DFT results

When a Si substitutional on In neighboring the H interstitial in bixbyite In<sub>2</sub>O<sub>3</sub> (#206) (charge +2, C1 symmetry, local vibrational mode: the 6th highest of 7) is calculated with r2SCAN, the fractional contribution of the defect's silicon atom to the kinetic energy of the mode is 0.32, the fraction of the mode's kinetic energy on one O atom 1.70 Å from the defect Si atom is 0.30, the fraction of the mode's kinetic energy on one O atom 1.69 Å from the defect Si atom is 0.28 and the vibration angle of the defect's Si atom from a ⟨100⟩ direction is 15 deg. We ran PBEsol on HSE06 geometries on interstitial C next to interstitial F in 4H-SiC (P63mc) (4H polytype, charge -2, spin 1/2, about Cs symmetry, nucleus: Si with 4 C at 1.80 to 1.93 Å and 1 F at 1.91 Å, 1.8 Å from the atom with the most spin, mean of 2 alike) (remark: the isotropic part lacks core polarization) and found that its A<sub>iso</sub>(²⁹Si) is -32.8 MHz and its ²⁹Si anisotropic HFCC A<sub>aniso</sub> (A∥ = A<sub>iso</sub> + 2A_aniso) is -3.16 MHz. When MoO2Cl2 adsorbed on a full inhibitor layer of butyltrihydroxysilane (bound by Si(nBu)(OH)3 + NH2* → SiC4H11O3* + NH3; 3.4 per nm²), less one molecule per cell, on amorphous Si<sub>3</sub>N<sub>4</sub> surface with 4.3 NH<sub>2</sub> nm⁻² and 4.3 NH nm⁻² (1.16 nm² cell) is calculated with transition-state theory on optB88-vdW//r²SCAN+rVV10 (remark: not checked against measurements; one patch of a glass that a learned potential made; the reference layer relaxed to a lower form; the slab has a lower form; with estimated vibrations), the Arrhenius activation energy of molecular desorption at 400 °C is 1.31 eV, the log10(k<sub>des</sub>/s⁻¹) for molecular desorption at 250 °C is 5.4, the log10(k<sub>des</sub>/s⁻¹) for molecular desorption at 400 °C is 8.3 and the log10(k<sub>des</sub>/s⁻¹) for molecular desorption at 550 °C is 10.1. When monoclinic (P21/c) HfO2 with La on 12.5% of the cation sites and compensating vacancies on 3.12% of the O sites (stress-free, one quasi-random Hf28La4O62 cell) is calculated with HSE06 on r²SCAN+rVV10 geometries (remark: not checked against measurements), the energy relative to the polar orthorhombic Pca2_1 phase is -29.4 meV per formula unit. We ran HSE06 on missing O atom near the interface of amorphous Al<sub>2</sub>O<sub>3</sub> with amorphous InGaZnO<sub>4</sub> (1.4 Å into the amorphous Al2O3 from interface 2, at a site bonded to 3 Al) (remark: one site in one model; this method missed its lab check) and found that its isotropic hyperfine coupling constant A<sub>iso</sub> of the 27Al nucleus with the most spin density, charge state +1 is 315.7 MHz. We ran rev-vdW-DF2//r²SCAN+rVV10 on the reaction Zn(CH3CN)* + 2 F* → Zn vacancy + ZnF2(CH3CN)(g) at a top Zn atom (originally bonded to 4 F and 1 O) on surface-fluorinated wurtzite ZnO(10-10), θ(F) = 11.9 nm⁻² (1.34 nm² cell) (remark: not checked against measurements; the surface is metastable, as it has a lower form) and found that its desorption energy of the volatile etch product is 2.45 eV. We ran rev-vdW-DF2 on cyclo[CH(SiI<sub>3</sub>)CHCHCHCH]/RhSi(011) (MnP type, Si termination, axes b < a < c) (remark: this method missed its lab check on binding energies) and found that its G<sub>ads</sub> (harmonic), 10 Pa, 200 °C is -0.32 eV, its G<sub>ads</sub> (harmonic), 10 Pa, 300 °C is 0.01 eV and its G<sub>ads</sub> (harmonic), 10 Pa, 400 °C is 0.34 eV. We ran transition-state theory on r²SCAN+rVV10 on 3-hexyne adsorbed on pristine Ru(0001) (1.01 nm² cell) and found that its Arrhenius activation energy of molecular desorption at 250 °C is 3.57 eV, its log10 of the pre-exponential for desorption of the adsorbed molecule without reaction, in s⁻¹, at 250 °C is 18.8, its log10(k<sub>des</sub>/s⁻¹) for molecular desorption at 150 °C is -23.7, its log10(k<sub>des</sub>/s⁻¹) for molecular desorption at 250 °C is -15.5, its log10(k<sub>des</sub>/s⁻¹) for molecular desorption at 350 °C is -10.0 and its log10(k<sub>des</sub>/s⁻¹) for molecular desorption at 450 °C is -6.1. We ran LDA on polar orthorhombic (Pca21) ZrO2 with Al on 6.25% of the cation sites and compensating vacancies on 1.56% of the O sites (stress-free, one quasi-random Zr30Al2O63 cell) (remark: not checked against measurements) and found that its mean electronic dielectric constant is 5.37. We ran CCSD(T)//ωB97X-D3(BJ) on the gas-phase dissociative electron attachment e⁻ + nHexNH2 → CH3CH2CH2CH2CH2⁻ + CH2NH2 (parent molecule: hexylamine) (remark: not checked against measurements) and found that its thermochemical threshold at 0 K is 3.47 eV. When tetragonal (P42/nmc) Hf<sub>0.5</sub>Zr<sub>0.5</sub>O<sub>2</sub> doped with 6.25 at.% Si (cation basis) (clamped to the polar phase's (001) plane at +1% biaxial strain, in its own lowest orientation, one quasi-random Hf15Zr15Si2O64 cell) is calculated with r²SCAN+rVV10 (remark: the tetragonal cell is distorted, and is tetragonal only on average), the effective coordination number of oxygen is 2.9 and the average length of bonds to O is 2.070 Å. When a free-standing (001) film of 6 cation layers cut from polar orthorhombic (Pca21) ZrO2 (polar axis c, with 2 HF taken up on each face per 27 Å² cell, faces named by its polarization as cut) is calculated with LDA on r²SCAN+rVV10 geometries (remark: not checked against measurements; the film left that phase as it relaxed, and what it became depends on the search; rough, as the bare film leaves this phase), the energy of adsorption on the initially bare film, per HF (negative when energetically favoured) is -2.672 eV. When crystalline WSF<sub>4</sub> (chain structure, space group Pca21, 8 formula units per primitive cell) is calculated with r²SCAN-D4//rev-vdW-DF2 (remark: the same calculation in rev-vdW-DF2 missed its lab check on differences between like compounds; melting and decomposition are ignored), the log10 of the vapor pressure in Pa at -50 °C is -2.3, the log10 of the vapor pressure in Pa at 0 °C is 0.7, the log10 of the vapor pressure in Pa at 25 °C is 1.9, the log10 of the vapor pressure in Pa at 50 °C is 2.8 and the T<sub>sub</sub>(P<sub>vap</sub> = 1 Torr) is 304 K. When PtAg<sub>3</sub> (#221) (r2SCAN structure) is calculated with HSE06, the ρλ at constant λ is 10.6 ×10⁻¹⁶ Ω m². When a free-standing (001) film of 6 cation layers cut from polar orthorhombic (Pca21) HfO2 (polar axis c, 1×2 cell, with 2 × (OH⁻ added on the positive face and H⁺ added on the negative face), doped with 1 Ta for Hf and 1 N for O per 52 Å² cell, dopants in the middle layers) is calculated with r²SCAN+rVV10 (remark: not checked against measurements; sensitive to the arrangement of H; the k-mesh can miss a band edge), the ionisation potential at the positive polar surface is 6.26 eV, the IP (P⁻ surface) is 5.31 eV, the electron affinity (positive polarization face) is 2.66 eV, the EA of the negatively polarized surface is 1.70 eV and the calculated E<sub>g</sub> (counting any surface states) is 3.60 eV. We ran ωB97M-V//ωB97X-D3(BJ) on the dissociative attachment of a free electron to NiCl(NH<sub>2</sub>) (gas phase, products Ni(NH<sub>2</sub>)⁻ and Cl) (remark: not checked against measurements; a ground state's spin is unsure) and found that its thermochemical threshold at 0 K is 3.51 eV. We ran RPBE on r²SCAN geometries on interstitial H at the coherent twin boundary on (111) in Cu (Fm-3m) (remark: not checked against measurements) and found that its segregation energy at the lowest-energy site in the fault (negative = bound) is -0.019 eV. We ran harmonic transition-state theory on RPBE//rev-vdW-DF2 on the reaction AlH(N(CH3)3)* → AlH* + N(CH3)3* on Pt(111) (remark: a pose with a barely broken bond is lower) and found that its log10(k<sub>f</sub>/s⁻¹) at 200 °C is 7.2, its log10(k<sub>f</sub>/s⁻¹) at 300 °C is 8.2 and its log10(k<sub>f</sub>/s⁻¹) at 400 °C is 9.0. When the reaction Si-F + H2 → Si-H + HF of one molecule with one Si-F bond in amorphous silicon oxyfluoride (SiOF) whose F atomic fraction is 7% (represented by Si<sub>36</sub>F<sub>8</sub>O<sub>68</sub>) (at one 1.58 Å bond picked as typical, with the attacked Si bonded to F at 1.58, O at 1.61, O at 1.61 and O at 1.61 Å, and the leaving F to 1 Si, in the product) is calculated with r²SCAN+rVV10 (remark: the glass is a bond-switching model), the distance between the attacked Si and the attacking H of the molecule is 1.46 Å. We ran transition-state theory on CCSD(T)//PBE0-D3(BJ) on the gas-phase reaction GaF3 + H2S → GaF2(SH) + HF (remark: not checked against measurements; the saddle lies below the separated products; the reactants first form a complex; the barrier from the reactants' complex may be much higher) and found that its log10 of the pseudo-first-order rate constant in s⁻¹ at 100 Pa of co-reactant and 200 °C is 5.4, its log10 of the pseudo-first-order rate constant in s⁻¹ at 100 Pa of co-reactant and 300 °C is 5.0 and its log10 of the pseudo-first-order rate constant in s⁻¹ at 100 Pa of co-reactant and 400 °C is 4.7. We ran HSE06 + Boltzmann transport with a constant mean free path on PtPb<sub>4</sub> (#125) (r2SCAN structure) (remark: the same calculation in r2SCAN missed its lab check; the mean Hall coefficient's sign depends on the scattering that is assumed) and found that its n<sub>H</sub>(295 K) from the magnitude of the mean Hall coefficient is 1.94 ×10²² cm⁻³ and its Hall mobility per nanometre of carrier mean free path (T = 295 K) is 2.10 cm²/Vs. When single Ti adatom on a free-standing pristine InSe monolayer (where it lands, in a periodic sheet of 64 atoms) is calculated with r²SCAN+rVV10 (remark: the spin state depends on the k-mesh), the E<sub>HOMO</sub> − E<sub>vac</sub> (atom side) is -3.98 eV and the LUMO level, with the atom-side vacuum level as zero is -3.91 eV. When layered hexagonal GaN alloyed with Mg and Si (12.5% and 12.5% of the cation sublattice, respectively), flat layers imposed (stress-free, one quasi-random Ga36Mg6Si6N48 cell) is calculated with HSE06 on r²SCAN+rVV10 geometries (remark: not checked against measurements), the ΔE vs. wurtzite (B4) is 428.0 meV per formula unit. When the reaction Ru(EtCp)2 → C14H17Ru* + H* (by C-H scission; Ru(EtCp)2 = bis(ethylcyclopentadienyl)ruthenium) at a full inhibitor layer of aniline (bound by aniline + OH* → C6H6N* + H2O; 4.2 per nm²) on Cu<sub>2</sub>O(100) model of the Cu native oxide, with 5.6 bridging OH sites per nm² (1.43 nm² cell) is calculated with rev-vdW-DF2//r²SCAN+rVV10 (remark: not checked against measurements; a surface atom is drawn up, over an unknown barrier; from a constrained structure, not a true saddle), the transition-state level, with the zero of energy at the separated reactants is 2.88 eV, the E<sub>a</sub> from the adsorbed state is 3.49 eV and the E<sub>TS</sub>(inhibited) − E<sub>TS</sub>(uninhibited), each at its best site is 2.17 eV.